DFT results

| Crystal | Symmetry | Case | Functional | μh (AMSET, 300 K, second-best axis) [cm2/V·s] | Ratio of POP to total scattering rate for holes in the pristine crystal at T = 300 K [%] | Hole POP scattering rate at 300 K (undoped crystal) [per ps] | Hole mobility at p = 10¹⁹ cm⁻³ and 300 K (AMSET) [cm2/V·s] | AMSET-predicted p-type electrical conductivity at a carrier density of 10¹⁹ cm⁻³ and T = 300 K [S/cm] | Maximum p-type power factor along the best axis at 300 K from AMSET [μW/(cm K²)] |
|---|---|---|---|---|---|---|---|---|---|
| orthorhombic LiAl3GeSb2 | Imm2, No. 44 | temperature: 300, carriers: holes, doping: 19 | r2SCAN | 501 | 86 | 8.3 | 230 | 369 | 28.0 |